Calculated properties

Calculations on InYBa2Se5 in Cmc21 (temperature: 300) with Boltzmann equation in the hybrid HSE06 yield a direction-averaged lattice thermal conductivity κ_lat at room temperature from the HSE06 phonon BTE of 1.37 W/(m K), a lattice contribution to the thermal conductivity at room temperature, minimized over direction (Boltzmann equation, HSE06 hybrid functional) of 0.74 W/(m K), a lattice thermal conductivity anisotropy ratio κ_max/κ_min at room temperature (BTE, HSE06) of 3.21, a phonon ⟨Γ/ω⟩ at room temperature (HSE06, BTE) of 1.75 % and a coherence (tunnelling) conductivity normalised to total κ_L at room temperature (HSE06 + BTE) of 9.70 %. With r2SCAN meta-GGA, we obtain for GaGeO3 (31-1) in C2/c a surface formation energy of 0.25 J m⁻². With r2SCAN meta-GGA, we obtain for ZnScGe in P63/mmc a r2SCAN plasma frequency of 2.48 eV, a 300 K resistivity of 8-nm-wide square nanowires calculated with the r²SCAN functional of 57.4 micro-ohm cm, a r2SCAN electron-phonon resistivity at 77 K in the Ziman approximation of 4.63 micro-ohm cm, a Drude mean free time of electrons at room temperature from the r2SCAN functional of 25.0 fs, a phonon-limited (1/ρ)(dρ/dT) at room temperature of 0.367 % per K and a maximum-to-minimum directional resistivity ratio from the r²SCAN functional of 2.27. Calculations on Ca4SmO10B3 (001) in Cm with r2SCAN meta-GGA yield a surface formation energy of 1.07 J m⁻². With r2SCAN meta-GGA, we obtain for Zr2SiN in P63/mmc an incompressibility of 171 GPa. Calculations on Pt2Al3 in P-3m1 with r2SCAN meta-GGA yield a Fermi velocity (RMS average) of 10.59 10⁵ m/s, a plasma frequency for light polarized along a of 6.06 eV, an ω_p,b of 6.06 eV and a Drude plasma frequency for E ∥ c of 4.29 eV. With r2SCAN+rVV10, we obtain for Sm6Ge3Se14 in P3 a mass density of 6.46 g/cc and a ΔE vs. competing phases of -2 meV/atom. Calculations on Ta2MgN4 in Cmcm with r2SCAN meta-GGA yield a shear modulus of elasticity of 93 GPa and an elastic modulus of 245 GPa.